DFT results

Within DFT-r2SCAN, the Pt7Ag2(0001) surface [P-31m] (slab thickness = 6.9 Å) is found to have a surface energy per unit area of 1.43 J/m².